First-principles data

formula, space group, system, theory, calculated bandgap [eV]
Pb5HgS6, C2/m, "+1.6% biaxial strain in the (001) plane, other dimensions held", HSE, 1.19
WSeTe, C2/m, C2/m order with 55% unlike pairs, HSE06+D3(BJ), 1.27
WOBr2I2, P-1, P-1 order with 71% unlike pairs, HSE, 0.81
Ge2O3, R-3, -, rev-vdW-DF2, 2.98